| crystal | space group | system | method | remark | result |
|---|---|---|---|---|---|
| α-aluminum(III) oxide | - | C-on-O substitution (C_O), charge -1, spin 1/2, about C2 symmetry, nucleus: O with 4 Al at 1.80 to 2.09 Å, 2.64 Å from the atom with the most spin, mean of 2 alike | HSE06 | the sign means little, as η is near 1 | ¹⁷O nuclear quadrupole coupling e²Qq/h -1.96 MHz; asymmetry of the EFG tensor 0.91 |
| polar orthorhombic hafnium(IV) oxide | Pca21 | O vacancy (V_O), charge +1, spin 1/2, on the O site with 3 Hf at a mean 2.10 Å, about C1 symmetry, nucleus: O with 4 Hf at 2.09 to 2.34 Å, 4.49 Å from the atom with the most spin | HSE06 | the electron may be partly the host's own; the sign means little, as η is near 1 | ¹⁷O nuclear quadrupole coupling e²Qq/h 0.96 MHz; asymmetry of the EFG tensor 0.95 |
| α-quartz silicon(IV) oxide | - | Ge–Ge complex (Ge_Si–Ge_Si), charge -1, spin 1/2, about C1 symmetry, nucleus: O with 1 Si at 1.59 Å and 1 Ge at 1.79 Å, 1.79 Å from the atom with the most spin | r2SCAN on HSE06 geometries | this charge is never the stable one | ¹⁷O nuclear quadrupole coupling e²Qq/h -5.48 MHz; ∫(ρ↑ − ρ↓) dV over the atom's Voronoi cell 0.025 electrons |